Relaxed structures from a DFT study of a Ga vacancy near the interface of pseudomorphic Al0.5Ga0.5N on GaN(0001)

They can include metastable forms and reference structures, such as a clean host or a free molecule. Learned potentials proposed many of the starting structures, and made any amorphous part.

A periodic cell (Al40Ga119N160, charge +2, net moment 1 μB), relaxed in HSE06:
319
Lattice="12.7344 0 0 0 11.0283 0 0 0 25.6158" pbc="T T T"
N 3.182 1.659 0.618
N 0.005 1.83 0.728
N 6.384 1.803 0.692
N 9.557 1.824 0.677
N 7.98 4.583 0.669
N 11.221 4.581 0.74
N 6.355 7.297 0.675
N 9.553 7.326 0.724
N 12.733 7.321 0.688
N 3.162 7.378 0.714
N 1.556 10.078 0.715
N 4.803 10.069 0.673
N 7.974 10.076 0.707
N 11.136 10.091 0.674
N 1.809 4.542 0.95
Ga 1.622 0.922 1.309
Ga 4.729 0.918 1.299
Ga 8.001 0.866 1.339
Ga 11.152 0.896 1.334
Ga 9.629 3.65 1.335
Ga 6.378 9.202 1.335
Ga 9.569 9.171 1.348
Ga 12.716 9.177 1.338
Ga 3.168 9.263 1.335
Ga 6.675 3.478 1.439
Ga 0.056 3.622 1.419
Ga 7.965 6.421 1.352
Ga 11.152 6.421 1.364
Ga 1.582 6.49 1.397
Ga 4.736 6.724 1.454
N 3.059 4.265 1.625
N 3.038 3.876 3.001
N 1.552 0.937 3.276
N 4.753 0.949 3.265
N 7.937 0.933 3.287
N 11.114 0.929 3.291
N 6.326 3.696 3.269
N 9.512 3.685 3.285
N 12.683 3.685 3.342
N 7.936 6.444 3.296
N 11.12 6.444 3.312
N 1.55 6.499 3.326
N 4.756 6.481 3.311
N 3.168 9.218 3.289
N 6.35 9.203 3.288
N 9.533 9.199 3.299
N 12.705 9.212 3.295
Ga 3.137 1.86 3.804
Ga 6.336 1.823 3.943
Ga 9.532 1.845 3.942
Ga 12.703 1.838 3.948
Ga 4.717 4.63 3.86
Ga 1.486 4.67 3.947
Ga 9.535 7.369 3.947
Ga 1.565 10.133 3.929
Ga 4.755 10.135 3.93
Ga 7.947 10.12 3.94
Ga 11.119 10.127 3.944
Ga 7.948 4.624 3.958
Ga 11.096 4.611 3.958
Ga 3.135 7.404 3.974
Ga 6.376 7.385 3.967
Ga 12.687 7.397 3.964
N 3.159 1.895 5.786
N 4.735 4.608 5.809
N 6.348 1.858 5.875
N 9.527 1.854 5.888
N 12.708 1.853 5.892
N 1.567 4.62 5.874
N 7.93 4.611 5.888
N 11.111 4.613 5.9
N 3.162 7.377 5.901
N 6.346 7.37 5.897
N 9.526 7.367 5.894
N 12.707 7.375 5.906
N 1.574 10.131 5.881
N 4.754 10.135 5.877
N 7.938 10.125 5.887
N 11.12 10.125 5.893
Ga 1.579 0.949 6.501
Ga 7.939 0.933 6.534
Ga 11.12 0.932 6.538
Ga 4.739 0.953 6.496
Ga 3.155 3.698 6.511
Ga 6.331 3.694 6.513
Ga 9.525 3.686 6.542
Ga 12.705 3.689 6.532
Ga 4.751 6.445 6.521
Ga 1.565 6.458 6.541
Ga 7.941 6.451 6.544
Ga 11.117 6.451 6.547
Ga 3.164 9.22 6.537
Ga 6.344 9.216 6.536
Ga 9.53 9.206 6.538
Ga 12.715 9.217 6.539
N 1.584 0.938 8.459
N 4.751 0.939 8.451
N 7.939 0.932 8.482
N 11.125 0.933 8.484
N 3.167 3.692 8.457
N 6.342 3.693 8.463
N 9.53 3.688 8.485
N 12.718 3.691 8.48
N 1.576 6.447 8.482
N 4.758 6.439 8.469
N 7.942 6.445 8.485
N 11.125 6.447 8.493
N 3.169 9.205 8.482
N 6.348 9.205 8.48
N 9.533 9.203 8.488
N 12.72 9.207 8.485
Ga 9.534 1.85 9.126
Ga 12.722 1.849 9.117
Ga 3.168 1.855 9.114
Ga 6.343 1.852 9.112
Ga 1.577 4.608 9.119
Ga 4.755 4.606 9.122
Ga 7.938 4.606 9.122
Ga 11.124 4.606 9.128
Ga 3.168 7.365 9.121
Ga 6.349 7.365 9.12
Ga 9.533 7.365 9.132
Ga 12.72 7.369 9.126
Ga 1.577 10.129 9.12
Ga 4.76 10.131 9.115
Ga 7.941 10.121 9.127
Ga 11.128 10.123 9.126
N 3.177 1.849 11.066
N 6.352 1.846 11.069
N 9.542 1.846 11.075
N 12.725 1.843 11.073
N 1.586 4.603 11.07
N 4.762 4.601 11.074
N 7.948 4.602 11.072
N 11.13 4.6 11.081
N 3.173 7.358 11.075
N 6.357 7.36 11.071
N 9.537 7.357 11.084
N 12.728 7.361 11.076
N 1.581 10.119 11.075
N 4.768 10.123 11.068
N 7.946 10.116 11.08
N 11.135 10.117 11.076
Ga 1.586 0.929 11.708
Ga 4.763 0.927 11.718
Ga 7.949 0.928 11.707
Ga 11.132 0.925 11.719
Ga 3.172 3.682 11.721
Ga 6.357 3.683 11.709
Ga 9.538 3.682 11.721
Ga 12.728 3.683 11.708
Ga 1.582 6.439 11.719
Ga 4.767 6.441 11.71
Ga 7.945 6.438 11.722
Ga 11.136 6.441 11.711
Ga 3.177 9.2 11.705
Ga 6.354 9.196 11.718
Ga 9.543 9.199 11.712
Ga 12.725 9.197 11.72
N 1.621 0.939 13.661
N 4.743 0.904 13.685
N 7.985 0.94 13.662
N 11.111 0.904 13.684
N 0.029 3.696 13.661
N 3.152 3.661 13.687
N 6.394 3.696 13.663
N 9.517 3.661 13.687
N 1.561 6.417 13.686
N 7.925 6.416 13.689
N 4.803 6.451 13.664
N 11.171 6.452 13.663
N 3.212 9.209 13.659
N 6.334 9.173 13.685
N 9.579 9.21 13.664
N 12.703 9.175 13.685
Ga 0.001 1.841 14.278
Al 3.18 1.839 14.268
Ga 6.368 1.841 14.281
Al 9.549 1.838 14.265
Al 1.59 4.595 14.267
Ga 4.776 4.598 14.283
Al 7.956 4.595 14.269
Ga 11.144 4.598 14.278
Ga 3.185 7.354 14.28
Al 6.363 7.352 14.268
Ga 9.552 7.354 14.28
Al 12.732 7.353 14.266
Ga 1.593 10.112 14.278
Al 4.772 10.109 14.263
Ga 7.959 10.112 14.277
Al 11.141 10.11 14.266
N 3.155 1.818 16.168
N 9.525 1.816 16.164
N 0.033 1.851 16.238
N 6.401 1.853 16.244
N 1.566 4.572 16.168
N 4.809 4.608 16.249
N 7.931 4.571 16.171
N 11.177 4.608 16.239
N 6.337 7.328 16.17
N 12.706 7.329 16.165
N 3.218 7.363 16.244
N 9.586 7.364 16.241
N 1.624 10.121 16.239
N 4.747 10.086 16.162
N 7.993 10.121 16.238
N 11.116 10.087 16.165
Al 1.598 0.917 16.797
Ga 4.771 0.908 16.797
Al 7.973 0.917 16.795
Ga 11.14 0.909 16.802
Al 0.009 3.674 16.798
Ga 3.179 3.667 16.806
Al 6.378 3.675 16.805
Ga 9.552 3.666 16.802
Ga 1.586 6.424 16.801
Al 4.784 6.431 16.806
Ga 7.957 6.425 16.8
Al 11.155 6.43 16.802
Al 3.192 9.189 16.796
Ga 6.364 9.182 16.798
Al 9.563 9.188 16.797
Ga 12.729 9.179 16.802
N 1.631 0.929 18.696
N 8.009 0.928 18.695
N 0.046 3.687 18.697
N 6.411 3.69 18.716
N 4.817 6.441 18.719
N 11.19 6.44 18.705
N 3.225 9.199 18.696
N 9.597 9.2 18.698
N 4.755 0.888 18.762
N 11.125 0.892 18.769
N 9.537 3.649 18.769
N 3.166 3.65 18.784
N 1.569 6.405 18.769
N 7.941 6.407 18.768
N 6.347 9.163 18.763
N 12.712 9.158 18.769
Ga 0.018 1.838 19.333
Al 3.187 1.814 19.315
Ga 6.39 1.821 19.312
Al 9.562 1.825 19.327
Al 1.59 4.585 19.325
Ga 4.794 4.589 19.332
Al 7.979 4.586 19.321
Ga 11.17 4.588 19.337
Al 0.007 7.338 19.336
Al 6.38 7.344 19.32
Ga 9.575 7.348 19.326
Ga 3.189 7.352 19.325
Ga 1.605 10.104 19.323
Al 4.78 10.092 19.321
Ga 7.981 10.102 19.322
Al 11.15 10.097 19.328
N 3.161 1.787 21.213
N 9.537 1.806 21.228
N 1.567 4.564 21.229
N 7.962 4.565 21.224
N 6.356 7.324 21.222
N 12.723 7.31 21.242
N 4.754 10.068 21.219
N 11.126 10.076 21.227
N 6.422 1.829 21.282
N 0.046 1.855 21.306
N 11.205 4.596 21.316
N 3.214 7.359 21.304
N 9.602 7.353 21.298
N 1.631 10.111 21.29
N 8.008 10.109 21.293
N 4.824 4.595 21.369
Ga 4.784 0.89 21.84
Al 7.992 0.9 21.848
Ga 3.141 3.617 21.811
Al 6.438 3.637 21.803
Ga 7.974 6.419 21.849
Al 4.793 6.468 21.813
Ga 6.375 9.179 21.849
Al 1.602 0.899 21.854
Ga 11.155 0.899 21.857
Al 0.034 3.669 21.895
Ga 9.579 3.653 21.858
Ga 1.593 6.401 21.882
Al 11.167 6.42 21.866
Ga 0.005 9.168 21.858
Al 3.195 9.19 21.854
Al 9.576 9.177 21.854
N 1.634 0.921 23.738
N 6.451 3.667 23.744
N 4.777 0.875 23.791
N 8.02 0.92 23.752
N 11.132 0.885 23.823
N 3.182 3.614 23.821
N 9.555 3.644 23.831
N 0.114 3.699 23.826
N 4.819 6.45 23.756
N 7.94 6.395 23.823
N 11.197 6.433 23.769
N 6.349 9.144 23.818
N 12.715 9.142 23.822
N 3.23 9.198 23.756
N 9.603 9.189 23.755
Ga 4.798 4.564 23.896
N 1.588 6.361 23.878
Ga 6.39 1.796 24.349
Ga 0.032 1.82 24.392
Al 3.202 1.773 24.431
Al 9.574 1.817 24.387
Al 7.998 4.583 24.372
Ga 11.196 4.585 24.395
Al 0.011 7.328 24.402
Al 6.387 7.333 24.378
Ga 9.578 7.34 24.381
Ga 3.185 7.361 24.373
Ga 1.6 10.106 24.382
Al 4.787 10.092 24.388
Ga 7.984 10.088 24.363
Al 11.156 10.089 24.387
Al 1.692 4.55 24.489

A periodic cell (Al40Ga119N160, charge +2, net moment 1 μB), relaxed in HSE06:
319
Lattice="12.7344 0 0 0 11.0283 0 0 0 25.6158" pbc="T T T"
N 3.182 2.264 0.645
N 1.954 4.394 0.645
N 6.374 1.836 0.706
N 9.548 1.828 0.678
N 12.731 1.839 0.706
N 4.403 4.39 0.698
N 7.886 4.58 0.688
N 11.21 4.583 0.729
N 0.06 7.304 0.687
N 6.297 7.299 0.688
N 9.551 7.327 0.725
N 3.183 7.387 0.709
N 7.946 10.086 0.724
N 11.153 10.086 0.68
N 1.626 10.198 0.725
N 4.74 10.193 0.682
N 3.18 3.683 0.892
Ga 7.969 0.902 1.345
Ga 11.131 0.898 1.332
Ga 9.545 3.665 1.329
Ga 7.934 6.425 1.337
Ga 11.164 6.431 1.35
Ga 0.026 9.194 1.33
Ga 6.33 9.19 1.33
Ga 9.555 9.174 1.345
Ga 1.58 1.009 1.366
Ga 4.787 1 1.353
Ga 0.052 3.627 1.365
Ga 6.318 3.625 1.363
Ga 1.665 6.416 1.352
Ga 4.693 6.415 1.364
Ga 3.187 9.235 1.353
N 7.948 0.921 3.294
N 11.152 0.919 3.286
N 1.635 0.983 3.296
N 4.732 0.98 3.287
N 0.069 3.683 3.294
N 6.3 3.683 3.293
N 9.548 3.68 3.282
N 1.626 6.372 3.286
N 4.74 6.373 3.293
N 7.944 6.434 3.287
N 11.155 6.435 3.295
N 0.026 9.188 3.283
N 3.184 9.193 3.297
N 6.335 9.188 3.283
N 9.552 9.189 3.295
Ga 0.001 1.84 3.95
Ga 6.364 1.84 3.949
Ga 9.551 1.835 3.935
Ga 7.941 4.601 3.932
Ga 11.158 4.599 3.93
Ga 0.017 7.338 3.934
Ga 6.349 7.338 3.933
Ga 9.549 7.349 3.933
Ga 1.606 10.133 3.937
Ga 4.759 10.134 3.94
Ga 7.951 10.1 3.93
Ga 11.149 10.101 3.933
Ga 3.185 1.956 3.986
Ga 1.683 4.545 3.984
Ga 4.683 4.543 3.984
Ga 3.182 7.355 3.951
N 0 1.84 5.889
N 6.364 1.84 5.888
N 9.55 1.837 5.881
N 3.183 1.853 5.92
N 1.6 4.593 5.918
N 4.766 4.593 5.918
N 7.952 4.592 5.877
N 11.148 4.591 5.876
N 9.549 7.348 5.881
N 0.009 7.35 5.879
N 3.182 7.358 5.89
N 6.356 7.35 5.879
N 1.593 10.122 5.881
N 4.772 10.123 5.883
N 7.955 10.107 5.879
N 11.145 10.107 5.881
Ga 1.587 0.923 6.547
Ga 4.778 0.923 6.547
Ga 7.96 0.915 6.531
Ga 11.14 0.916 6.531
Ga 6.369 3.675 6.545
Ga 9.55 3.676 6.524
Ga 12.73 3.675 6.544
Ga 1.593 6.439 6.545
Ga 4.772 6.439 6.546
Ga 7.955 6.433 6.526
Ga 11.144 6.433 6.526
Ga 0.002 9.192 6.527
Ga 3.182 9.2 6.535
Ga 6.364 9.192 6.527
Ga 9.549 9.188 6.526
Ga 3.183 3.68 6.587
N 1.59 0.921 8.492
N 4.775 0.921 8.49
N 7.957 0.92 8.481
N 11.142 0.92 8.479
N 3.182 3.678 8.518
N 6.366 3.677 8.49
N 9.55 3.678 8.474
N 12.733 3.677 8.49
N 1.591 6.435 8.489
N 4.773 6.435 8.491
N 7.956 6.434 8.475
N 11.142 6.434 8.477
N 0 9.191 8.476
N 3.182 9.193 8.484
N 6.364 9.191 8.476
N 9.549 9.191 8.478
Ga 3.183 1.836 9.14
Ga 6.367 1.838 9.133
Ga 9.55 1.84 9.121
Ga 12.729 1.838 9.133
Ga 1.587 4.6 9.139
Ga 4.777 4.598 9.142
Ga 7.961 4.598 9.124
Ga 11.138 4.596 9.127
Ga 3.181 7.356 9.134
Ga 6.369 7.356 9.125
Ga 9.548 7.352 9.121
Ga 12.732 7.356 9.125
Ga 1.588 10.109 9.13
Ga 4.777 10.11 9.127
Ga 7.957 10.109 9.123
Ga 11.142 10.11 9.12
N 3.184 1.839 11.087
N 6.364 1.838 11.085
N 9.551 1.841 11.072
N 12.73 1.838 11.085
N 1.591 4.599 11.086
N 4.773 4.596 11.092
N 7.961 4.598 11.075
N 11.138 4.595 11.08
N 0 7.355 11.075
N 3.18 7.353 11.086
N 6.369 7.355 11.076
N 9.547 7.352 11.076
N 1.587 10.108 11.083
N 4.777 10.111 11.077
N 7.955 10.109 11.078
N 11.143 10.111 11.072
Ga 1.59 0.92 11.717
Ga 4.773 0.918 11.728
Ga 7.961 0.92 11.712
Ga 11.137 0.918 11.722
Ga 3.18 3.676 11.729
Ga 6.37 3.678 11.716
Ga 9.547 3.675 11.723
Ga 12.732 3.678 11.716
Ga 1.586 6.435 11.727
Ga 4.777 6.438 11.716
Ga 7.957 6.433 11.722
Ga 11.141 6.436 11.711
Ga 3.184 9.194 11.715
Ga 6.365 9.19 11.723
Ga 9.551 9.192 11.709
Ga 12.729 9.19 11.723
N 1.62 0.938 13.669
N 4.745 0.903 13.692
N 7.989 0.937 13.665
N 11.11 0.902 13.688
N 0.028 3.695 13.668
N 3.152 3.661 13.694
N 6.398 3.695 13.668
N 9.519 3.659 13.688
N 1.56 6.418 13.692
N 7.928 6.417 13.688
N 4.805 6.454 13.669
N 11.171 6.452 13.664
N 3.213 9.21 13.667
N 6.337 9.174 13.689
N 9.58 9.209 13.663
N 12.702 9.174 13.689
Ga -0.001 1.84 14.282
Al 3.181 1.838 14.271
Ga 6.371 1.84 14.282
Al 9.548 1.839 14.27
Al 1.588 4.596 14.271
Ga 4.778 4.598 14.283
Al 7.958 4.597 14.269
Ga 11.142 4.599 14.282
Ga 3.185 7.356 14.283
Al 6.367 7.354 14.269
Ga 9.552 7.356 14.282
Al 12.73 7.354 14.27
Ga 1.592 10.111 14.283
Al 4.774 10.109 14.27
Ga 7.961 10.112 14.282
Al 11.139 10.11 14.269
N 3.15 1.82 16.17
N 9.518 1.821 16.169
N 0.025 1.855 16.243
N 6.397 1.855 16.243
N 1.557 4.579 16.17
N 4.804 4.614 16.246
N 7.928 4.579 16.168
N 11.168 4.614 16.243
N 6.336 7.336 16.168
N 12.699 7.336 16.168
N 3.211 7.372 16.243
N 9.578 7.371 16.244
N 1.618 10.126 16.243
N 4.743 10.091 16.168
N 7.987 10.127 16.244
N 11.108 10.092 16.169
Al 1.593 0.922 16.797
Ga 4.768 0.914 16.8
Al 7.965 0.922 16.802
Ga 11.131 0.914 16.806
Al 0 3.68 16.797
Ga 3.173 3.673 16.8
Al 6.375 3.68 16.797
Ga 9.541 3.672 16.805
Ga 1.58 6.433 16.8
Al 4.781 6.441 16.797
Ga 7.95 6.43 16.805
Al 11.145 6.438 16.802
Al 3.187 9.196 16.801
Ga 6.359 9.187 16.805
Al 9.555 9.194 16.803
Ga 12.722 9.187 16.805
N 1.62 0.938 18.697
N 7.993 0.939 18.704
N 0.027 3.696 18.698
N 6.406 3.696 18.698
N 4.81 6.46 18.698
N 11.175 6.454 18.704
N 3.216 9.213 18.703
N 9.584 9.21 18.705
N 4.747 0.9 18.767
N 11.108 0.901 18.773
N 3.151 3.66 18.771
N 9.519 3.659 18.773
N 1.558 6.421 18.767
N 7.927 6.416 18.773
N 6.336 9.174 18.772
N 12.7 9.174 18.772
Ga 0.004 1.843 19.324
Al 3.177 1.828 19.308
Ga 6.377 1.843 19.323
Al 9.545 1.837 19.332
Al 1.577 4.598 19.309
Ga 4.791 4.606 19.305
Al 7.956 4.594 19.33
Ga 11.147 4.601 19.329
Ga 3.19 7.361 19.322
Al 6.364 7.353 19.329
Ga 9.557 7.358 19.332
Al 12.726 7.352 19.329
Ga 1.596 10.114 19.326
Al 4.771 10.106 19.327
Ga 7.966 10.114 19.331
Al 11.135 10.106 19.332
N 3.147 1.808 21.209
N 9.515 1.821 21.235
N 1.545 4.583 21.21
N 7.926 4.577 21.234
N 6.332 7.336 21.233
N 12.698 7.335 21.234
N 4.741 10.091 21.232
N 11.108 10.088 21.235
N 0.028 1.858 21.301
N 6.397 1.857 21.3
N 4.816 4.621 21.279
N 11.17 4.614 21.305
N 3.212 7.373 21.3
N 9.58 7.369 21.305
N 1.619 10.129 21.302
N 7.987 10.126 21.305
Al 1.593 0.923 21.843
Ga 4.767 0.914 21.836
Al 0 3.68 21.845
Ga 3.175 3.674 21.75
Al 6.375 3.68 21.841
Ga 1.58 6.432 21.838
Al 4.78 6.442 21.84
Al 7.965 0.919 21.857
Ga 11.13 0.911 21.852
Ga 9.54 3.672 21.861
Ga 7.949 6.43 21.858
Al 11.146 6.438 21.861
Al 3.187 9.199 21.853
Ga 6.357 9.186 21.861
Al 9.554 9.192 21.861
Ga 12.724 9.186 21.859
N 3.153 3.662 23.698
N 4.728 0.918 23.826
N 7.991 0.937 23.762
N 11.111 0.897 23.824
N 1.637 0.956 23.762
N 0.05 3.701 23.765
N 6.386 3.7 23.763
N 9.515 3.662 23.84
N 1.567 6.398 23.828
N 4.799 6.442 23.762
N 7.916 6.415 23.831
N 11.184 6.454 23.768
N 3.217 9.218 23.76
N 6.318 9.17 23.839
N 9.585 9.207 23.765
N 12.714 9.168 23.837
Al 3.181 1.893 24.283
Al 1.634 4.571 24.284
Ga 4.741 4.579 24.265
Ga -0.001 1.84 24.363
Ga 6.376 1.838 24.363
Al 9.547 1.833 24.39
Al 7.943 4.597 24.392
Ga 11.155 4.601 24.379
Al 0.008 7.341 24.391
Al 6.351 7.343 24.392
Ga 3.186 7.367 24.363
Ga 9.554 7.352 24.382
Ga 1.603 10.128 24.375
Al 4.762 10.126 24.388
Ga 7.961 10.105 24.381
Al 11.142 10.1 24.391

A periodic cell (Al40Ga119N160, charge +1), relaxed in HSE06:
319
Lattice="12.7344 0 0 0 11.0283 0 0 0 25.6158" pbc="T T T"
N 3.179 1.597 0.599
N 1.381 4.715 0.597
N 4.985 4.721 0.646
N 6.376 1.835 0.721
N 9.548 1.838 0.676
N 12.728 1.836 0.72
N 7.963 4.594 0.676
N 11.137 4.597 0.719
N 3.183 7.366 0.721
N 6.37 7.36 0.677
N 9.551 7.352 0.722
N 12.726 7.356 0.675
N 1.584 10.104 0.72
N 4.778 10.105 0.677
N 7.964 10.111 0.72
N 11.135 10.108 0.676
Ga 7.975 0.915 1.347
Ga 11.125 0.91 1.333
Ga 9.546 3.669 1.333
Ga 7.956 6.431 1.333
Ga 11.143 6.436 1.345
Ga 3.186 9.209 1.347
Ga 6.374 9.193 1.334
Ga 9.554 9.19 1.345
Ga 12.715 9.19 1.333
Ga 1.545 0.902 1.37
Ga 4.819 0.899 1.359
Ga 6.416 3.646 1.372
Ga 12.697 3.649 1.369
Ga 1.591 6.485 1.357
Ga 4.774 6.497 1.371
N 1.585 0.917 3.309
N 4.782 0.914 3.302
N 7.961 0.922 3.303
N 11.141 0.92 3.294
N 6.378 3.673 3.31
N 9.55 3.673 3.293
N 12.729 3.673 3.308
N 1.589 6.444 3.3
N 4.778 6.447 3.31
N 7.957 6.432 3.294
N 11.144 6.434 3.301
N 3.185 9.194 3.303
N 6.369 9.192 3.293
N 9.552 9.192 3.301
N 12.728 9.191 3.293
N 3.187 3.678 3.562
Ga 9.552 1.838 3.942
Ga 7.973 4.6 3.945
Ga 11.131 4.599 3.941
Ga 6.38 7.363 3.945
Ga 9.55 7.354 3.935
Ga 12.723 7.362 3.944
Ga 1.585 10.099 3.942
Ga 4.781 10.1 3.946
Ga 7.962 10.111 3.938
Ga 11.139 10.112 3.94
Ga 3.185 1.78 3.958
Ga 6.374 1.834 3.953
Ga 12.726 1.835 3.952
Ga 1.542 4.627 3.955
Ga 4.83 4.628 3.955
Ga 3.182 7.36 3.953
N 3.184 1.83 5.907
N 6.367 1.839 5.901
N 9.551 1.839 5.895
N 12.733 1.838 5.9
N 1.585 4.601 5.905
N 4.784 4.601 5.906
N 7.961 4.596 5.896
N 11.141 4.596 5.893
N 3.183 7.354 5.9
N 6.369 7.355 5.896
N 9.55 7.353 5.891
N 12.733 7.354 5.895
N 1.59 10.109 5.894
N 4.776 10.109 5.897
N 7.959 10.111 5.892
N 11.142 10.111 5.894
Ga 1.585 0.915 6.543
Ga 4.781 0.915 6.544
Ga 7.962 0.918 6.537
Ga 11.139 0.918 6.537
Ga 3.184 3.678 6.534
Ga 6.374 3.675 6.544
Ga 9.551 3.676 6.537
Ga 12.727 3.675 6.542
Ga 1.589 6.442 6.543
Ga 4.777 6.442 6.544
Ga 7.961 6.435 6.535
Ga 11.14 6.434 6.535
Ga 3.182 9.194 6.54
Ga 6.37 9.192 6.537
Ga 9.55 9.19 6.533
Ga 12.731 9.192 6.536
N 1.589 0.919 8.493
N 4.775 0.919 8.491
N 7.958 0.919 8.49
N 11.141 0.92 8.488
N 3.183 3.677 8.484
N 6.367 3.676 8.494
N 9.55 3.677 8.488
N 12.732 3.676 8.493
N 1.591 6.435 8.491
N 4.774 6.435 8.493
N 7.958 6.434 8.487
N 11.141 6.434 8.489
N -0.001 9.191 8.488
N 3.182 9.192 8.492
N 6.367 9.191 8.488
N 9.549 9.191 8.488
Ga 3.184 1.84 9.126
Ga 6.367 1.837 9.131
Ga 9.551 1.839 9.126
Ga 12.731 1.837 9.13
Ga 1.592 4.596 9.126
Ga 4.773 4.595 9.129
Ga 7.96 4.597 9.127
Ga 11.139 4.596 9.13
Ga 3.181 7.353 9.131
Ga 6.369 7.354 9.127
Ga 9.549 7.353 9.127
Ga 12.733 7.354 9.127
Ga 1.589 10.108 9.131
Ga 4.776 10.11 9.128
Ga 7.958 10.109 9.128
Ga 11.142 10.11 9.125
N 3.184 1.84 11.078
N 6.363 1.837 11.085
N 9.551 1.84 11.079
N 12.73 1.837 11.085
N 1.593 4.597 11.078
N 4.771 4.594 11.084
N 7.96 4.597 11.079
N 11.138 4.594 11.084
N 0 7.354 11.079
N 3.179 7.351 11.085
N 6.368 7.354 11.079
N 9.547 7.351 11.083
N 1.588 10.108 11.085
N 4.776 10.111 11.08
N 7.955 10.108 11.083
N 11.143 10.111 11.078
Ga 1.592 0.921 11.713
Ga 4.771 0.918 11.724
Ga 7.959 0.92 11.713
Ga 11.138 0.918 11.723
Ga 0 3.678 11.713
Ga 3.18 3.675 11.724
Ga 6.367 3.678 11.713
Ga 9.547 3.675 11.724
Ga 1.587 6.432 11.723
Ga 4.776 6.435 11.713
Ga 7.955 6.433 11.723
Ga 11.142 6.435 11.712
Ga 3.184 9.192 11.714
Ga 6.364 9.19 11.724
Ga 9.551 9.192 11.712
Ga 12.73 9.189 11.723
N 1.621 0.938 13.665
N 4.743 0.902 13.688
N 7.987 0.937 13.664
N 11.111 0.902 13.688
N 0.029 3.695 13.665
N 3.151 3.659 13.688
N 6.396 3.695 13.665
N 9.519 3.659 13.688
N 1.56 6.416 13.688
N 7.927 6.416 13.688
N 4.804 6.451 13.665
N 11.171 6.452 13.664
N 3.212 9.209 13.665
N 6.335 9.173 13.688
N 9.579 9.209 13.663
N 12.702 9.173 13.688
Ga 0.001 1.84 14.282
Al 3.181 1.838 14.269
Ga 6.368 1.84 14.282
Al 9.548 1.838 14.268
Al 1.589 4.595 14.269
Ga 4.776 4.597 14.282
Al 7.956 4.595 14.268
Ga 11.143 4.597 14.281
Ga 3.184 7.354 14.282
Al 6.364 7.352 14.268
Ga 9.551 7.354 14.281
Al 12.731 7.352 14.268
Ga 1.592 10.112 14.281
Al 4.773 10.109 14.268
Ga 7.96 10.111 14.281
Al 11.139 10.109 14.268
N 3.149 1.82 16.165
N 9.516 1.82 16.163
N 0.026 1.855 16.24
N 6.394 1.855 16.24
N 1.558 4.577 16.165
N 4.802 4.612 16.241
N 7.925 4.577 16.164
N 11.169 4.612 16.239
N 6.333 7.334 16.164
N 12.7 7.334 16.164
N 3.21 7.369 16.24
N 9.577 7.37 16.238
N 1.618 10.127 16.239
N 4.742 10.091 16.164
N 7.986 10.126 16.238
N 11.108 10.091 16.163
Al 1.595 0.923 16.8
Ga 4.764 0.914 16.803
Al 7.963 0.922 16.799
Ga 11.13 0.914 16.802
Al 0.003 3.68 16.8
Ga 3.172 3.672 16.804
Al 6.371 3.68 16.8
Ga 9.539 3.671 16.803
Ga 1.58 6.429 16.803
Al 4.779 6.437 16.8
Ga 7.948 6.429 16.803
Al 11.145 6.437 16.799
Al 3.187 9.194 16.798
Ga 6.357 9.186 16.803
Al 9.554 9.194 16.8
Ga 12.722 9.186 16.802
N 1.624 0.939 18.696
N 7.992 0.938 18.694
N 0.031 3.697 18.697
N 6.399 3.697 18.697
N 4.808 6.453 18.697
N 11.173 6.454 18.694
N 3.215 9.211 18.693
N 9.582 9.21 18.696
N 4.742 0.901 18.766
N 11.107 0.9 18.763
N 3.15 3.659 18.768
N 9.516 3.658 18.763
N 1.557 6.416 18.766
N 7.926 6.416 18.764
N 6.334 9.172 18.764
N 12.699 9.173 18.763
Ga 0.003 1.842 19.322
Al 3.176 1.834 19.326
Ga 6.376 1.842 19.323
Al 9.543 1.835 19.327
Al 1.583 4.593 19.327
Ga 4.782 4.601 19.326
Al 7.953 4.594 19.326
Ga 11.146 4.602 19.325
Ga 3.19 7.36 19.323
Al 6.362 7.35 19.327
Ga 9.556 7.358 19.329
Al 12.724 7.351 19.325
Ga 1.597 10.112 19.324
Al 4.769 10.105 19.325
Ga 7.966 10.114 19.328
Al 11.134 10.106 19.328
N 3.147 1.818 21.228
N 9.514 1.818 21.223
N 1.554 4.576 21.228
N 7.923 4.577 21.222
N 6.333 7.333 21.222
N 12.693 7.334 21.22
N 4.739 10.087 21.221
N 11.104 10.089 21.224
N 0.024 1.854 21.285
N 6.399 1.855 21.288
N 4.803 4.614 21.297
N 11.167 4.615 21.289
N 3.212 7.374 21.288
N 9.578 7.37 21.294
N 1.619 10.124 21.289
N 7.988 10.127 21.294
Al 1.586 0.918 21.843
Ga 4.772 0.909 21.84
Ga 3.172 3.672 21.838
Al 6.376 3.676 21.847
Al 12.728 3.675 21.843
Ga 1.578 6.439 21.84
Al 4.779 6.444 21.847
Al 7.964 0.921 21.856
Ga 11.128 0.912 21.853
Ga 9.538 3.67 21.853
Ga 7.948 6.428 21.855
Al 11.143 6.437 21.856
Al 3.186 9.196 21.855
Ga 6.357 9.185 21.854
Al 9.553 9.193 21.858
Ga 12.72 9.186 21.853
N 1.615 0.937 23.74
N 0.025 3.691 23.74
N 6.403 3.692 23.746
N 4.805 6.462 23.746
N 4.747 0.898 23.803
N 7.993 0.939 23.756
N 11.105 0.899 23.818
N 3.147 3.658 23.834
N 9.514 3.656 23.818
N 1.557 6.424 23.802
N 7.921 6.412 23.82
N 11.176 6.452 23.757
N 3.216 9.216 23.757
N 6.332 9.172 23.818
N 9.583 9.209 23.757
N 12.697 9.172 23.817
Al 3.177 1.828 24.324
Al 1.577 4.599 24.323
Ga 4.779 4.6 24.328
Ga 6.374 1.84 24.373
Al 9.545 1.836 24.388
Ga 12.733 1.84 24.372
Al 7.954 4.593 24.386
Ga 11.143 4.598 24.375
Ga 3.186 7.361 24.373
Al 6.362 7.352 24.386
Ga 9.553 7.355 24.38
Al 12.727 7.352 24.384
Ga 1.591 10.113 24.375
Al 4.773 10.109 24.385
Ga 7.964 10.111 24.379
Al 11.135 10.107 24.388
